Computed values

Q: What does LDA give for MgSnO2 [P4mm, tetragonal]?
A: The mh* (harmonic average over directions) is 3.110 m_e.

Task: estimate the PBEsol result for H2HgSiO4 [Pm, monoclinic].
Answer: mh* (harmonic average over directions) 1.293 m_e

Task: estimate the PW91 result for Mg3Zn5O8 [P3m1] (+3% shear strain between [11-20] and [0001]).
Answer: mh* (harmonic average over directions) 0.955 m_e

Q: What does PBEsol give for MgLu2O4 [I4/mmm, tetragonal] (with the lattice vectors of MgLa2O4)?
A: The mh* (harmonic average over directions) is 1.233 m_e.

Task: estimate the PBEsol+D3 result for a sheet of Al4TeSe2S (uniaxial strain of +2% in the sheet plane, transverse to the shortest primitive vector).
Answer: mh* (harmonic average over directions) 0.230 m_e, energy relative to the unstrained structure 2.294 meV atom⁻¹ and uniaxial stress as force per unit width (positive for tension) 1.297 N/m

Q: What does PBEsol give for YInN2 [P4/nmm]?
A: The mh* (harmonic average over directions) is 0.707 m_e.

Q: What does rev-vdW-DF2 give for AlGa2N3 [Cmcm, orthorhombic]?
A: The mh* (harmonic average over directions) is 0.427 m_e.

Task: estimate the vdW-DF-cx result for InScO3 [P3m1, trigonal] (ε_biax = +1.2% in the (11-20) plane).
Answer: mh* (harmonic average over directions) 1.180 m_e

Task: estimate the PBEsol result for chalcopyrite MgSiN2 [I-42d] (+1% uniaxial strain along [001], other dimensions held).
Answer: mh* (harmonic average over directions) 1.455 m_e, energy relative to the unstrained structure 0.640 meV atom⁻¹ and uniaxial stress (tension positive) 1.935 GPa

Q: What does rev-vdW-DF2 give for KLiTe [P4/nmm] (+3% biaxial strain in the (001) plane, other dimensions held) (remark: doubtful)?
A: The mh* (harmonic average over directions) is 0.531 m_e.

Task: estimate the optB88-vdW result for Ga4PAs3 [R3m, rhombohedral].
Answer: mh* (harmonic average over directions) 0.099 m_e

Task: estimate the LDA result for Na2SeO3 [P321, trigonal] (ε_biax = +0.75% in the (0001) plane).
Answer: mh* (harmonic average over directions) 7.778 m_e